With harmonic transition-state theory on r2SCAN+rVV10//rev-vdW-DF2, we obtain for the dissociation of adsorbed Si3H8 into adsorbed SiH3SiHSiH3 and H on the Ni-covered, Si-terminated NiSi2(111) surface (15.6 Ni nm⁻²) (in-plane cell area 1.15 nm²) (remark: the same calculation in rev-vdW-DF2 missed its lab check on clean surfaces' barriers; the surface itself rearranges; an adsorbate has partly split; an adsorbed state may be short-lived; the barrier may be far too high, as the path may not begin at the reactant's lowest pose) a log10 of the site-normalized backward rate constant in s⁻¹ at unit coverages, 300 °C of 10.0. Calculations on the reaction Si3H8* → SiH3SiH2* + SiH3* on Si/Ti-terminated C54-TiSi2(131) (axes a < b < c) with harmonic transition-state theory on r2SCAN+rVV10//rev-vdW-DF2 (remark: the same calculation in rev-vdW-DF2 missed its lab check on barriers; an adsorbate has partly split; it probably has a faster way to split; only an estimate, as no saddle converged) yield a log10 of the site-normalized backward rate constant in s⁻¹ at unit coverages, 300 °C of -1.6. Calculations on the reaction HCOOH* → HCO* + OH* on Ru(0001) precovered with 1.3 (Cp) per nm² (in-plane cell area 1.59 nm²) with harmonic transition-state theory on optB88-vdW//rev-vdW-DF2 (remark: the same calculation in rev-vdW-DF2 missed its lab check on clean surfaces' barriers; an adsorbed state may be short-lived) yield a log10 of the site-normalized backward rate constant in s⁻¹ at unit coverages, 300 °C of 5.5. With harmonic transition-state theory on r2SCAN+rVV10//rev-vdW-DF2, we obtain for the surface reaction NiCl2* → NiCl* + Cl* on NiAl (110), Al/Ni-terminated, carrying 7.5 Cl per nm² beforehand (in-plane cell area 0.94 nm²) (remark: the same calculation in rev-vdW-DF2 missed its lab check on clean surfaces' barriers; the saddle has no imaginary mode on a rigid slab; the layer rearranges into a higher form than its reference, and a lower one may exist) a log10 of the site-normalized backward rate constant in s⁻¹ at unit coverages, 300 °C of 2.4 and a log10(reaction probability per collision from the gas) at 300 °C, site blocking by the layer ignored of 0.0.